DFT results

Q: What does r2SCAN with HSE06 band edges give for Fe(Mg) in inverse spinel MgGa2O4 in #74?
A: The ε(+3/+2) − Ev is 0.32 eV.